Compound  Space group  Case  Method  Result  lab value
hexagonal TaGe  P6_3/mmc  -  PBEsol  D_calc 12.76 g cm⁻³; mean nearest-neighbour distance 2.703 angstrom; lattice parameter a 3.046 angstrom; length of lattice vector c 8.209 angstrom; avg. NN distance at the Ta site (6 neighbors) 2.703 angstrom  -
tetragonal TaAlO4  I-4m2  -  LDA  D_calc 6.688 g cm⁻³; mean nearest-neighbour distance 1.919 angstrom; lattice parameter a 3.784 angstrom; length of lattice vector c 9.433 angstrom; avg. NN distance at the Al site (6 neighbors) 1.920 angstrom  TaAlO4 (alumotantite, Pbcn): density = 7.47 g/cm³
In5N2Sb2As  C2  -  PBEsol  D_calc 6.359 g cm⁻³; mean nearest-neighbour distance 2.354 angstrom; lattice parameter a 12.72 angstrom; unit-cell parameter b 5.793 angstrom; length of lattice vector c 9.075 angstrom; angle between the a and c axes of the conventional cell 134.0 deg  -
monoclinic Ga3BiN4  Pm  -  PBE  D_calc 7.170 g cm⁻³; mean nearest-neighbour distance 2.003 angstrom; lattice parameter a 5.593 angstrom; unit-cell parameter b 3.315 angstrom; length of lattice vector c 5.934 angstrom; angle between the a and c axes of the conventional cell 93.41 deg  -
monoclinic HfGeO4  Pc  -  PBE  D_calc 8.149 g cm⁻³; mean nearest-neighbour distance 1.886 angstrom; lattice parameter a 4.881 angstrom; unit-cell parameter b 4.949 angstrom; length of lattice vector c 5.350 angstrom; angle between the a and c axes of the conventional cell 96.45 deg  -
rutile WO2  P4_2/mnm  -  PBE  D_calc 10.55 g cm⁻³; mean nearest-neighbour distance 1.984 angstrom; lattice parameter a 5.006 angstrom; length of lattice vector c 2.711 angstrom; avg. NN distance at the W site (6 neighbors) 2.037 angstrom  WO2 (P21/c): density = 10.8 g/cm³
tetragonal TaVO4  P-4m2  -  PBEsol  D_calc 8.365 g cm⁻³; mean nearest-neighbour distance 1.980 angstrom; lattice parameter a 3.424 angstrom; length of lattice vector c 5.010 angstrom; avg. NN distance at the V site (4 neighbors) 1.995 angstrom  -
hexagonal CdAs  P6_3/mmc  -  PBE  D_calc 6.673 g cm⁻³; mean nearest-neighbour distance 2.867 angstrom; lattice parameter a 4.221 angstrom; length of lattice vector c 6.042 angstrom; shortest Cd nearest-neighbor distance 2.867 angstrom  CdAs (orthorhombic, Pbca): density = 6.63 g/cm³
tetragonal Zr2PbBaO6  P4/mmm  -  LDA  D_calc 7.334 g cm⁻³; mean nearest-neighbour distance 2.232 angstrom; lattice parameter a 4.132 angstrom; length of lattice vector c 8.259 angstrom; shortest Pb nearest-neighbor distance 2.914 angstrom  -
trigonal Mo2NbHfC2  P3m1  -  PBEsol  D_calc 10.07 g cm⁻³; mean nearest-neighbour distance 2.146 angstrom; lattice parameter a 3.095 angstrom; length of lattice vector c 9.688 angstrom; avg. NN distance at the Hf site (3 neighbors) 2.229 angstrom  -
rhombohedral Pb2CGe  R3m  -  PBEsol  D_calc 8.387 g cm⁻³; mean nearest-neighbour distance 2.411 angstrom; lattice parameter a 4.046 angstrom; length of lattice vector c 20.91 angstrom; average first-shell bond length around the Pb site 2.388 angstrom  -
VMoN2  P63/mmc  P-3m1 order with 25% unlike pairs  PBEsol  D_calc 7.909 g cm⁻³; mean nearest-neighbour distance 2.097 angstrom  -